Computed values

Compound  Symmetry  Case  Functional  Remark  Work function [eV]
TaNbAgS4  P3m1  sheet, 1L nanosheet  rVV10  doubtful  5.91
LaRhSi2  Cmcm  (001) surface, 8.4 Å film  HSE12s+SOC  -  3.93
HfPt4S2Se8  -  Br atom occupying a Se lattice site (site 6 of 8) in a sheet, 1 out of 16  HSE06 hybrid DFT  doubtful  4.91
Pt6Ge3Si  Amm2  (010) surface plane, 5.2 Å thick film  DFT (PBEsol)  -  5.13
Ir3PtAl4  P4/mmm  (110) surface, 4.1 Å film  HISS  doubtful  5.01
orthorhombic tungsten diphosphide  -  (100) surface plane, 6.3 Å thick film  r2SCAN+SOC  -  5.03
Pd2In  Pnma  (001) surface, 4.1 Å film  r2SCAN+rVV10  -  4.53
PuPt2Si2  P4/nmm  (100) surface, 8.4 Å film  DFT-LDA  not the ground state  4.51